{"compound": "bare TiN(100)", "system": "reaction [C4H7O2]* + MoO2Cl2 → Cl* + [C4H7O2]MoO2Cl* at a full inhibitor layer of butanoic acid (bound by nPrCOOH → C4H7O2* + ½ H2; 5.6 per nm²), less one molecule per cell,, 1.78 nm² cell, gas at 10 Pa", "method": "transition-state theory on rev-vdW-DF2//r2SCAN+rVV10", "remark": "not checked against measurements; from a constrained structure, not a true saddle; no saddle was found; the adsorbed precursor is ionized, so this holds only at about one per cell; with estimated vibrations", "log10 of the site-normalized forward reaction rate in s⁻¹ at 400 °C, treating the reaction as irreversible": 1.6}